We ran r2SCAN on Cs3MoReO8 in R3m and found that its abs(C_Q) for Re is 32.3 MHz and its highest-frequency Re NQR line is 9.70 MHz.

When Rb2SiTe2Se in C2/m is calculated with r²SCAN+rVV10, the electron effective mass along a direction 16° from [101] is 0.69 m₀, the m_e*[010] is 0.76 m₀ and the electron effective mass along a direction 6° from [10−1] is 1.7 m₀.

We ran r²SCAN+rVV10 on Cs2RbAcCl6 in C2/m and found that its calculated E_gap is 5.65 eV.

We ran r2SCAN on TaNbMoCr in F-43m and found that its number of 3d electrons per chromium atom in filled states is 5.1 and its band center ε_3d − E_F of occupied Cr states is -1.55 eV.